| crystal | system | functional | mean travel of the anions relative to the cations [Å] | effective charge of an anion over its travel [e] |
|---|---|---|---|---|
| polar orthorhombic (Pca21) Hf$_{0.5}$Zr$_{0.5}$O$_{2}$ | (011) film with ε$_{xx}$ = ε$_{yy}$ = -3% in the film plane, one Hf$_{16}$Zr$_{16}$O$_{64}$ SQS supercell, homogeneous reversal via space group Pbcm, O atoms traversing the cation planes | r2SCAN+rVV10 | 0.659 | -2.00 |